revPBE gives Cu2LiF5 (Cmcm) a magnetic moment of 0.25 μ_B/atom. GGA-PBE predicts that the (110) facet of B2 FeCo (film thickness 10.0 Å) has a magnetic moment of 2.23 μ_B/atom.